Computed values

## As2 Co6 La1 in P4/mmm
BLYP results
average volume per atom: 15.7 Å³/atom

## SiGe3 in P3m1
GFN1-xTB (tight binding) results
average volume per atom: 23.6 Å³/atom

## antiperovskite Lu3AlC in Pm-3m, on the lattice of Lu3TlC
DFT-PBEsol results
lowest zone-center optical phonon frequency (negative if imaginary): 78.84 1/cm

## Na2 P1 Rb1 in R3m
PET-MAD-S 1.6 (machine-learned potential) results
shear modulus (VRH average): 10.15 GPa
polycrystalline Young's modulus (Hill): 24.94 GPa
elastic constant C11: 46.41 GPa
elastic constant C12: 11.74 GPa
elastic constant C13: 1.20 GPa
elastic constant C33: 25.98 GPa

## Mg4 Sr3 Y1 in P4/mmm
DFT-HSE06 results
lowest zone-center optical phonon frequency (negative if imaginary): 52.79 1/cm

## Bi3 Ca7 O2 in I4/mmm
DFT-PBEsol results
bulk modulus B: 44 GPa

## Ag3 O2 in R-3m
DFT-PBEsol results
remark: without LO-TO splitting
ω_max(Γ): 564 1/cm

## Cu2 La2 S5 in P42/m
optB88-vdW results
remark: doubtful: it includes the strain energy of another functional's geometry
E_f: -1.42 eV per atom

## Ag1 In2 Li1 Se4 in I-4, +2% biaxial strain parallel to (100)
DFT-HSE06 results
average volume per atom: 27.7 Å³/atom

## Cd3 Ir2 Sc3 in P-62m
DFT-HSE06 results
lowest zone-center optical phonon frequency (negative if imaginary): 71.07 1/cm

## geversite (PtSb2)
DFT-PBEsol results
density of states within about 0.4 eV of the Fermi energy: 0.178 states/eV per atom

## LuInCl6 in C2
r2SCAN+D3(BJ) results
energy relative to the ordered C2/c structure: 6.599 meV per atom

## MgCd3Se3Te in P3m1
DFT-r2SCAN results
E_f: -0.86 eV per atom

## F3 Ga1 Nb1 in Pm-3m
DFT-r2SCAN results
average volume per atom: 15.2 Å³/atom

## Al1 Cd2 In3 S8 in R-3m
DFT-PBEsol results
E_f: -0.73 eV per atom

## Br1 F2 Na1 in R-3m, -1.2% biaxial strain parallel to (0001)
DD-RSH-CAM results
computed band gap: 5.93 eV

## Cr1 Mn2 Si1 in I4/mmm
SevenNet-l3i5 (machine-learned potential) results
remark: doubtful: it relaxed to a cell whose proportions differ from the given one's by over 8%; without LO-TO splitting
ω_max(Γ): 354 1/cm

## Nb2 Se8 Ta1 W1 in Pmm2
r2SCAN+D3(BJ) results
unit cell dimension a: 3.416 angstrom
cell length b: 12.92 angstrom
c lattice constant: 5.927 angstrom
density: 7.505 g/cm³
average nearest-neighbor distance: 2.562 angstrom

## Al1 Na1 Te2 in I-42d
DFT-PBEsol results
static ε_r: 9.2

## Ir1 O6 P1 Rb1 in P312
MACE-MPA-0 (machine-learned potential) results
elastic constant C44: 9.57 GPa
VRH Poisson's ratio: 0.351
polycrystalline P-wave velocity: 4.391 km s⁻¹
v_t (polycrystal): 2.105 km s⁻¹
elastic Debye temperature θ_D: 282.9 K

## Cl6 Fe1 In2 Pb1 in R-3
DFT-PBEsol results
E_f: -0.84 eV per atom

## Pt1 S2 Sc6 in P-62m
DFT-PBEsol results
bulk modulus B: 92 GPa

## Mg5 S4 Te2 Zn1 in P3m1
DFT-PBEsol results
elastic constant C13: 37.02 GPa
elastic constant C33: 77.50 GPa
elastic constant C44: 9.88 GPa
VRH Poisson's ratio: 0.373
polycrystalline P-wave velocity: 4.662 km s⁻¹
v_t (polycrystal): 2.098 km s⁻¹

## SrRuO3 in Pnma, +1.12% shear strain between [010] and [100]
DFT-r2SCAN results
density of states within about 0.4 eV of the Fermi energy: 0.822 states/eV per atom

## Au1 O5 P1 Zr1 in C2/c
DFT-r2SCAN results
E_f: -2.40 eV per atom

## Fe5 Ni1 Pd3 Pt1 in P4mm, -1% biaxial strain parallel to (100)
SevenNet-l3i5 (machine-learned potential) results
average volume per atom: 13.5 Å³/atom

## ordered Sr0.5Ca0.5O in R-3m, +1% biaxial strain parallel to (0001)
DFT-PBEsol results
electron effective mass: 0.53 m₀

## La3 Nb1 O7 in Cmcm
DFT-HSE06 results
remark: doubtful: it includes the strain energy of another functional's geometry
E_f: -3.42 eV per atom

## Ba1 Ga2 O4 in Pnma
SevenNet-0 (machine-learned potential) results
bulk modulus B: 107 GPa

## Bi3 Co1 La2 Rh4 in P-4m2
HISS results
average volume per atom: 21.8 Å³/atom

## Al2 As3 Na2 in P21/c, +1.2% biaxial strain parallel to (010)
DFT-HSE06 results
computed lowest direct bandgap: 1.895 eV
strain energy E_s: 1.579 meV per atom
average in-plane stress (tensile positive): 0.895 GPa

## Ag1 Cu1 P2 Rb4 in C2/m, ordered, space group C2/m, 100% unlike pairs
revPBE0 results
computed band gap: 2.60 eV